First-principles data

Task: estimate the GGA-PBE result for a (11-20)-oriented surface of Ge5Si in P3m1, trigonal (4.0-Å-thick slab passivated with hydrogen).
Answer: ionization potential (IP) 4.98 eV

Task: estimate the MS2 result for a (001)-oriented surface of scheelite-type CaMoO4 in I41/a, tetragonal (film 8.7 angstroms in thickness).
Answer: ionization potential (IP) 7.67 eV

Q: What does revTPSS give for the (110) surface of YScInN3 in I4mm (9.4 Å film)?
A: The ionization potential (IP) is 3.62 eV.

Task: estimate the PBE+D3(BJ) result for a 2D sheet of GaIn5Se6 in Cm, monoclinic (1 ML) (remark: doubtful).
Answer: ionization potential (IP) 5.95 eV

Task: estimate the HSE06@PBE result for a (100)-oriented surface of HfLi2O3 in C2/m, monoclinic (film 4.7 angstroms in thickness).
Answer: ionization potential (IP) 7.04 eV

Q: What does r2SCAN+D3(BJ) give for the (100) surface of Zn5S2Se2Te in Imm2 (4.0 Å film)?
A: The ionization potential (IP) is 5.37 eV.

Q: What does LDA give for a 2D sheet of AsFMo in R3m, rhombohedral (1 ML) (remark: doubtful)?
A: The ionization potential (IP) is 6.02 eV.

Q: What does GGA-PBEsol give for a (11-20)-oriented surface of B2NP in P3m1, trigonal (film 8.6 angstroms in thickness)?
A: The ionization potential (IP) is 4.72 eV.

Task: estimate the HSE result for a (11-20)-oriented surface of CuPt-ordered Ga0.5Al0.5As in R3m, rhombohedral (film 10.0 angstroms in thickness).
Answer: ionization potential (IP) 5.55 eV

Task: estimate the GGA-PBEsol result for a (100)-oriented surface of GaIn2N3 in Cmc21, orthorhombic (film 5.2 angstroms in thickness).
Answer: ionization potential (IP) 4.98 eV

Task: estimate the HSE06@PBE result for a (11-20)-oriented surface of ordered ZnS0.5Te0.5 in R3m, rhombohedral (film 4.1 angstroms in thickness).
Answer: ionization potential (IP) 6.42 eV

Task: estimate the r2SCAN+rVV10 result for a sheet of Tl2O in R-3m (4 layers).
Answer: ionization potential (IP) 4.94 eV

Task: estimate the GGA-PBE result for a 2D sheet of ordered Pb3Sn0.5Ge0.5I8.
Answer: ionization potential (IP) 6.07 eV

Task: estimate the HSEsol result for the (111) surface of diamond cubic Si in Fd-3m (12.6 Å film, hydrogen-capped).
Answer: ionization potential (IP) 5.18 eV

Task: estimate the GGA-PBE result for the (110) surface of ScInN2 in P4/mmm (9.2 Å film).
Answer: ionization potential (IP) 3.86 eV

Task: estimate the GGA-PBEsol result for a 2D sheet of Br4Cr4OS3 (remark: doubtful).
Answer: ionization potential (IP) 5.55 eV